First-principles data

Compound & Symmetry & Functional & Fixed-lattice dE_CBM/dT at 300 K [meV/K] & ZPR_c at fixed lattice constants [meV] & Fixed-lattice ΔE$_{CBM}$(300 K) [meV] \\
\hline
monoclinic Ag$_{2}$In$_{2}$TeSe$_{3}$ & C2 & DFT-r2SCAN & -0.03 & -12 & -17 \\
6H-ZnS & - & DFT-r2SCAN & -0.25 & -52 & -104 \\